DFT results

r²SCAN+rVV10 predicts that one Xe atom in phosphosilicate glass (PSG) with P:Si = 1:8 (Si₃₂P₄O₇₄ model) (at one supercell's bottleneck, ringed by 8 Si and 8 O atoms and centred 1.81 Å from the nearest atom of the empty host, with a closest Xe–O contact of 2.74 Å) (remark: the glass is a bond-switching model) has a length of the diffusive jump over the energy barrier of 5.0 Å, a maximum displacement of any glass atom between the initial and final states of the hop of 0.8 Å, a ΔE‡ for that one hop from the shallower to the deeper site (coarser settings) of 1.75 eV and a single-jump Ea from the more stable side (coarser settings) of 1.89 eV.

r²SCAN+rVV10 predicts that one NH3 molecule in amorphous Si4O5N2 (at one cell's bottleneck, centred 2.31 Å from the nearest atom of the undisturbed glass, closest contact H to O 1.96 Å) (remark: a learned potential made the glass; one of the path's saddles is unconfirmed, so the barrier may be too low) has a length of the diffusive jump over the energy barrier of 0.9 Å, a maximum displacement of any glass atom between the initial and final states of the hop of 0.3 Å, a ΔE‡ for that one hop from the shallower to the deeper site (coarser settings) of 0.00 eV and a single-jump Ea from the more stable side (coarser settings) of 0.22 eV.

r²SCAN+rVV10 gives one CO molecule in low-density non-crystalline SiO₂ (at one supercell's bottleneck, ringed by 8 Si and 8 O atoms and centred 2.76 Å from the nearest atom of the empty host, with a closest C–O contact of 2.85 Å) (remark: the glass is a bond-switching model) a length of the diffusive jump over the energy barrier of 5.0 Å, a maximum displacement of any glass atom between the initial and final states of the hop of 0.1 Å, a ΔE‡ for that one hop from the shallower to the deeper site (coarser settings) of 0.18 eV and a single-jump Ea from the more stable side (coarser settings) of 0.19 eV.

r²SCAN+rVV10 predicts that one NH3 molecule in hydrogenated amorphous silicon carbide (a-SiC:H, 42 at.% H, Si₄₀C₄₄H₆₀ cell) (one supercell's bottleneck, ring window of 9 Si + 9 C atoms, centered 1.63 Å from the nearest atom of the guest-free host, minimum contact distance d(H–H) = 1.81 Å) (remark: the glass is a bond-switching model) has a length of the diffusive jump over the energy barrier of 4.0 Å, a maximum displacement of any glass atom between the initial and final states of the hop of 1.5 Å, a ΔE‡ for that one hop from the shallower to the deeper site (coarser settings) of 0.45 eV and a single-jump Ea from the more stable side (coarser settings) of 1.36 eV.

r²SCAN+rVV10 gives one H2 molecule in amorphous Ga2O3 (at one cell's bottleneck, in a ring of 4 Ga and 4 O atoms, centred 1.98 Å from the nearest atom of the undisturbed glass, closest contact H to O 1.89 Å) (remark: a learned potential made the glass; for the intact gas, which may also react with the glass) a length of the diffusive jump over the energy barrier of 4.3 Å, a maximum displacement of any glass atom between the initial and final states of the hop of 0.5 Å, a ΔE‡ for that one hop from the shallower to the deeper site (coarser settings) of 0.65 eV and a single-jump Ea from the more stable side (coarser settings) of 0.96 eV.

r²SCAN+rVV10 gives one CH4 molecule in amorphous Si₂₈B₆P₄O₇₅ (BPSG, 3 B : 2 P : 14 Si) (one amorphous cell, at the diffusion path's bottleneck, nearest atom 2.88 Å from its center in the gas-free matrix, minimum penetrant–matrix distance H–O 2.45 Å) (remark: the glass is a bond-switching model; bonds of the glass change; the gas only turns or shifts at the saddle; counted from a lower form of the glass) a length of the diffusive jump over the energy barrier of 0.1 Å, a maximum displacement of any glass atom between the initial and final states of the hop of 2.1 Å, a ΔE‡ for that one hop from the shallower to the deeper site (coarser settings) of 0.90 eV and a single-jump Ea from the more stable side (coarser settings) of 1.17 eV.

r²SCAN+rVV10 gives one H2O molecule in a-C:H with a hydrogen content of 36 at.% (simulation cell C₉₆H₅₄) (in the bottleneck ring (21 C) of one supercell, centered 1.31 Å from the nearest atom of the undistorted network, nearest contact 1.73 Å (H–C)) (remark: the glass is a bond-switching model; for the intact gas, which may also react with the glass) a length of the diffusive jump over the energy barrier of 4.3 Å, a maximum displacement of any glass atom between the initial and final states of the hop of 0.2 Å, a ΔE‡ for that one hop from the shallower to the deeper site (coarser settings) of 1.13 eV and a single-jump Ea from the more stable side (coarser settings) of 1.40 eV.

r²SCAN+rVV10 gives one Xe atom in porous organosilicate glass (SiCOH) with two methyl groups to three Si (modelled as Si27C18O45H54) (at one cell's bottleneck, centred 2.52 Å from the nearest atom of the undisturbed glass, closest contact Xe to H 3.04 Å) (remark: the glass is a bond-switching model; the top is approximate, as no saddle converged) a length of the diffusive jump over the energy barrier of 5.2 Å, a maximum displacement of any glass atom between the initial and final states of the hop of 0.4 Å, a ΔE‡ for that one hop from the shallower to the deeper site (coarser settings) of 0.09 eV and a single-jump Ea from the more stable side (coarser settings) of 0.12 eV.

r²SCAN+rVV10 predicts that one H2O molecule in hydrogenated amorphous silicon carbonitride (SiCN:H) with 39% H (modelled as Si36N22C28H54) (at one cell's bottleneck, centred 2 Å from the nearest atom of the undisturbed glass, closest contact H to H 1.92 Å) (remark: the glass is a bond-switching model; for the intact gas, which may also react with the glass) has a length of the diffusive jump over the energy barrier of 5.2 Å, a maximum displacement of any glass atom between the initial and final states of the hop of 0.3 Å, a ΔE‡ for that one hop from the shallower to the deeper site (coarser settings) of 0.23 eV and a single-jump Ea from the more stable side (coarser settings) of 0.25 eV.

r²SCAN+rVV10 predicts that one NH3 molecule in organosilicate glass (SiCOH) with 25% of the bridging O atoms replaced by CH₂ (Si₃₂C₁₆O₄₈H₃₂ supercell) (one cell's permeation bottleneck, inside a 8 Si/3 C/5 O ring, center 2.3 Å from the nearest original glass atom position, tightest contact 1.88 Å from H to H) (remark: the glass is a bond-switching model) has a length of the diffusive jump over the energy barrier of 3.8 Å, a maximum displacement of any glass atom between the initial and final states of the hop of 0.9 Å, a ΔE‡ for that one hop from the shallower to the deeper site (coarser settings) of 0.09 eV and a single-jump Ea from the more stable side (coarser settings) of 0.47 eV.

r²SCAN+rVV10 gives one He atom in a-Si₂N₂O (at one supercell's bottleneck, ringed by 5 Si, 3 N and 2 O atoms and centred 1.58 Å from the nearest atom of the empty host, with a closest He–O contact of 1.99 Å) (remark: a learned potential made the glass) a length of the diffusive jump over the energy barrier of 7.1 Å, a maximum displacement of any glass atom between the initial and final states of the hop of 0.1 Å, a ΔE‡ for that one hop from the shallower to the deeper site (coarser settings) of 1.16 eV and a single-jump Ea from the more stable side (coarser settings) of 1.55 eV.

r²SCAN+rVV10 predicts that one N2 molecule in amorphous Al2SiO5 (at one cell's bottleneck, in a ring of 3 Al, 3 Si and 6 O atoms, centred 1.95 Å from the nearest atom of the undisturbed glass, closest contact N to O 2.25 Å) (remark: a learned potential made the glass; bonds of the glass change; the top is approximate, as no saddle converged) has a length of the diffusive jump over the energy barrier of 7.4 Å, a maximum displacement of any glass atom between the initial and final states of the hop of 1.1 Å, a ΔE‡ for that one hop from the shallower to the deeper site (coarser settings) of 1.71 eV and a single-jump Ea from the more stable side (coarser settings) of 2.18 eV.